Calculated properties

Ti2Ga (space group Cmcm), (001) face, t_film = 4.5 Å; GGA-PBEsol; surface energy γ: 1.99 J/m^2
AuSn4Sb2 (space group C2/m), (100) face, t_film = 11.9 Å; vdW-DF (remark: doubtful: it includes the strain energy of another functional's geometry); surface energy γ: 0.37 J/m^2
MgSc4PdCu2 (space group R-3m), (11-20) face, t_film = 9.3 Å; r²SCAN; surface energy γ: 1.24 J/m^2
MgPd3Au3 (space group P6_3/m), (10-10) face, t_film = 12.8 Å; EAM (force field); surface energy γ: 1.38 J/m^2
K2AuCoO4 (space group Amm2), (010) face, t_film = 8.8 Å; SevenNet-0+D3(BJ) (machine-learned potential); surface energy γ: 0.35 J/m^2
HfZr2C3 (space group P-3m1), (10-10) face, t_film = 8.5 Å; WC (remark: doubtful: it includes the strain energy of another functional's geometry); surface energy γ: 4.03 J/m^2
RbK2PtO4 (space group I-4m2), (100) face, t_film = 9.5 Å; HSE06 (remark: doubtful: it includes the strain energy of another functional's geometry); surface energy γ: 0.46 J/m^2
NiGe (space group P6/mmm), (10-10) surface, 14.3 Å film; WC (remark: doubtful: it includes the strain energy of another functional's geometry); surface energy γ: 1.63 J/m^2
alpha-WO3 (space group P4/ncc), (101) face, t_film = 11.0 Å; GGA-PBEsol; surface energy γ: 2.51 J/m^2
CoNi3Cu3 (space group R3m), (11-20) face, t_film = 6.2 Å; GGA-PBEsol; surface energy γ: 2.40 J/m^2
MgSnF6 (space group R-3), (11-20) face, t_film = 10.6 Å; HSE06; surface energy γ: 0.73 J/m^2
Sc4FeCo3 (space group I4/mmm), (100) face, t_film = 6.5 Å; HISS (remark: doubtful: it includes the strain energy of another functional's geometry); surface energy γ: 0.37 J/m^2
Ca2Ag3In2 (space group C2/m), (100) face, t_film = 10.2 Å; GGA-PBEsol (remark: doubtful: this method may have relaxed the cell to another structure than the given one); surface energy γ: 0.74 J/m^2
TaRh2Zn (space group I4/mmm), (100) surface, 8.1 Å film; WC (remark: doubtful: it includes the strain energy of another functional's geometry); surface energy γ: 2.79 J/m^2
WPd4 (space group I4/m), (001) face, t_film = 3.8 Å; HSE06 (remark: doubtful: it includes the strain energy of another functional's geometry); surface energy γ: 1.93 J/m^2
GeO2 (space group C2/m), (001) face, t_film = 19.6 Å; AM05 (remark: doubtful: it includes the strain energy of another functional's geometry); surface energy γ: 0.53 J/m^2
L21 MgNi2Sb, (110) face, t_film = 10.8 Å; r2SCAN+rVV10; surface energy γ: 1.06 J/m^2
Cu2ZnI4 (space group I-42m), (101) surface, 15.9 Å film; HSE06; surface energy γ: 0.07 J/m^2
LaNiSnSi (space group Cmcm), (001) face, t_film = 6.5 Å; GGA-PBEsol; surface energy γ: 1.22 J/m^2
Sc6PAs5 (space group C2/m), (010) face, t_film = 5.7 Å; r2SCAN+D3(BJ); surface energy γ: 1.77 J/m^2
TiNb2Mo (space group Fm-3m), (110) face, t_film = 11.3 Å; r2SCAN+SOC (remark: doubtful: it includes the strain energy of another functional's geometry); surface energy γ: 2.26 J/m^2
LiBaBi (space group P4/nmm), (100) surface, 14.9 Å film; PET-OMAD-S (machine-learned potential); surface energy γ: 0.58 J/m^2
Mg2Pd2Ga3 (space group C2/m), (001) face, t_film = 12.4 Å; GGA-PBEsol; surface energy γ: 1.37 J/m^2
AgSnBi (space group I4mm), (110) surface, 11.9 Å film; OFR2 (remark: doubtful: it includes the strain energy of another functional's geometry); surface energy γ: 0.35 J/m^2